SOGGA run on monoclinic C₁₀H₁₀Cl₆IN₂P (C2/m) finished: electron band mass = 1.14 m₀
mBEEF run on hexagonal MoCoGe (P6₃/mmc), at 6 GPa (remark: doubtful: it includes the strain energy of another functional's geometry) finished: ΔH relative to Pnma = 129.3 meV per atom
PBEsol run on Fr2PdF5 (P4/mmm) finished: calculated band gap = 0.0 eV
LDA run on orthorhombic IrGa₂O₆ (Pnnm), +2% uniaxial strain along [100] finished: density of states within about 0.4 eV of the Fermi energy = 0.467 states/eV per atom